Computed values

S hopping along Si¹⁺-O-Si²⁺ at a Si(001)/SiO2 interface, model A (across 13: Si-O-Si 141°); hybrid DFT (HSE06); formation energy relative to the atom in crystalline Si: -0.06 eV; energy change in the hop: 0.360 eV; migration barrier: 1.05 eV
Si migration along O-Si⁴⁺-O at a rough Si(001)/SiO2 interface (around site 8, Si-O-Si angles 128° and 133°); hybrid DFT (HSE06); formation energy relative to the atom in crystalline Si: 2.67 eV
arsenic moving along the Si³⁺–O–Si³⁺ bridge (no. 21, bond angle 146°) at a rough boundary between (001)-oriented silicon and SiO2; PET-MAD (a learned potential); formation energy relative to the atom in crystalline Si: 4.05 eV; migration barrier: 0.33 eV
interfacial Si migration in Si(110)/SiO2 (model G, entry 55, route Si(0)-C-O, C-substituted Si(+1) site, Si-Si = 2.34 Å, Si-O-Si = 150 deg, strain = +1.0%); r2SCAN (VASP, on a learned potential's structure, mesh: 3); formation energy relative to the atom in crystalline Si: 2.71 eV
B migration along the Si⁰–Si²⁺–O path at the Si(001)/SiO2 interface (model B, entry 12, Si–Si bond length 2.34 Å, Si–O–Si bond angle 138°); hybrid DFT (HSE06); formation energy relative to the atom in crystalline Si: 2.40 eV
O jump along Si(0)-Si(2+)-O in model B of the SiO2/Si(001) interface (entry 12, with Si-Si bond length 2.34 Å and Si-O-Si bond angle 138°); HSE06 (VASP, on a learned potential's structure, mesh: 2); formation energy relative to the atom in crystalline Si: -0.8 eV
Na hopping along O-Si⁴⁺-O in amorphous SiO2, model C (around 1: Si-O-Si 109° and 131°); hybrid DFT (HSE06); formation energy relative to the atom in crystalline Si: -1.37 eV
phosphorus migrating along the Si²⁺–O–Si²⁺ linkage in model A of the Si(001)–SiO2 boundary (across 10, 139° Si–O–Si angle); HSE06 (CP2K, on relaxed structures); formation energy relative to the atom in crystalline Si: 2.37 eV
cesium jump from O-site NH via Si⁴⁺ to O, around site 116 (Si-O-Si bond angles 154° and 141°) in model A of the amorphous SiO2 network; hybrid DFT (HSE06); formation energy relative to the atom in crystalline Si: -5.14 eV; energy change in the hop: 1.34 eV; migration barrier: 2.75 eV
As diffusion step at the (001) Si/SiO2 boundary (structure B, path Si³⁺→O→Ge-substituted Si³⁺ site, across #6, Si-O-Si = 137°); r2SCAN (CP2K, relaxed, arrangements: 3); formation energy relative to the atom in crystalline Si: 3.97 eV
interfacial O-Si⁴⁺-O hop of Ge in Si(110)/SiO2 (model D, site 20, θ(Si-O-Si) = 140°, 144°); hybrid DFT (HSE06); formation energy relative to the atom in crystalline Si: 4.63 eV
As hopping along O-Si⁴⁺-S(for O) at a Si(110)/SiO2 interface, model B (around 20: Si-O-Si 138° and 142°) at -5.0% strain; HSE06 (VASP, on relaxed structures, arrangements: 3); formation energy relative to the atom in crystalline Si: 3.12 eV
Pb diffusion hop via O-Ge-O, with Ge on the Si⁴⁺ site, in SiO2/Si(111) interface model A (around site 1, ∠Si-O-Si = 117° and 117°); r2SCAN (VASP, relaxed, mesh: 1, repeats: 2x1x1, spin orbit: False); formation energy relative to the atom in crystalline Si: 0.33 eV
C hopping in a-SiO2 (path Ge–O–Si⁴⁺, Ge replacing Si⁴⁺, model B, across 31, θ(Si–O–Si) = 138°); HSE06 (CP2K, on relaxed structures); formation energy relative to the atom in crystalline Si: 3.52 eV